First-principles data

compound; space group; case; theory; remark; result
Ge₃H₃O₆Y; R3m; -; GGA-PBEsol; -; calculated Eg 1.97 eV
IrZr; Pmma; -; vdW-DF3-opt2; doubtful: it includes the strain energy of another functional's geometry; E_form -0.83 eV/atom
Zr2TiPtSe8; P2/m; at 3 GPa; rev-vdW-DF2; -; DOS near EF (about ±0.4 eV) 0.285 states/eV per atom
InMnZr₂; P4/mmm; -; GGA-PBEsol; doubtful: differences from other cells or methods may come from unequal k-meshes, smearings or other settings; "Voigt–Reuss–Hill shear modulus 37.40 GPa; Young's modulus E in the Hill approximation 101.7 GPa; C44 31.14 GPa"
Ta5Mn3; P4/mmm; +0.75% uniaxial strain along [001]; MACE-MPA-0 (machine-learned potential); -; atomic volume 15.4 Å^3/atom
AlAuSc₂; P4/mmm; same cell size and shape as Sc₂AuIn; r2SCAN+SOC; -; "DOS near EF (about ±0.2 eV) 0.570 states/eV per atom; Fermi velocity averaged over the Fermi surface 4.325 10⁵ m/s"
Cr2Ru5Rh5; P-4m2; -; r²SCAN; -; atomic volume 13.3 Å^3/atom
Au₂SbSn; P4/mmm; -; r²SCAN; -; "lattice parameter along the a axis 4.028 Å; c lattice constant 5.701 Å; crystal density 11.39 g cm⁻³; ⟨dNN⟩ 2.848 Å"
Mo₂S₈Ti; P3̄m1; P = 1 GPa; HSE06+D3(BJ); -; calculated lowest direct band-gap energy E_dir 0.505 eV
TaV3Co4Si4; Pm; -; DFT-LDA; -; DOS near EF (about ±0.4 eV) 0.703 states/eV per atom
GeMgO₆Sc₂; P6̄m2; -; SevenNet-0 (machine-learned potential); -; min. optical phonon freq. at Γ (imag. as negative) -127.4 cm⁻¹
As₃B₄GaPSb; P1; under biaxial strain of -2% in the (100) plane; GGA-PBEsol; -; conduction-band effective mass 0.31 m_e